{"compound": "In₂TeS₄ (100) surface", "space_group": "I4/m, No. 87", "system": "3.6 Å film", "method": "DFT-r2SCAN", "work function [eV]": 6.44}
{"compound": "In₂AlSb₃ (100) surface", "space_group": "Cmc2₁, No. 36", "system": "8.9 Å film", "method": "DFT-HSE06", "work function [eV]": 4.56}
{"compound": "BaCuGa2", "space_group": "Cmcm", "system": "(001) surface, 14.2 Å film", "method": "WC", "work function [eV]": 2.62}
{"compound": "Ir₈Cu (100) surface", "space_group": "I4/mmm, No. 139", "system": "4.0 Å film", "method": "r2SCAN+SOC", "work function [eV]": 4.92}